Simulation summary

O-doped wurtzite AlN with O on 6.25% of anion sites and charge-compensating vacancies on 2.08% of cation sites, (0001) thin film biaxially strained by +2%, Al₄₇N₄₅O₃ simulation cell / r2SCAN+rVV10 / mean Bader charge of O: -1.75 e
monoclinic (P21/c) ZrO2 with Ag on 6.25% of the cation sites and compensating vacancies on 4.69% of the O sites, stress-free, one quasi-random Zr30Ag2O61 cell / r2SCAN+rVV10 / mean Bader charge of O: -1.33 e